hexagonal gallium arsenide (GaAs) (space group P63/mmc, #194) was studied in WC (remark: doubtful: it includes the strain energy of another functional's geometry), where its formation enthalpy equals 0.0 eV atom⁻¹. In the lab, GaAs (zincblende, F-43m) shows a formation enthalpy of -74 kJ/mol.

rhombohedral sodium rhodium selenide (NaRhSe2) (space group R-3m, #166) was studied in PET-MAD-S 1.6 (machine-learned potential), where its formation enthalpy equals -0.8 eV atom⁻¹.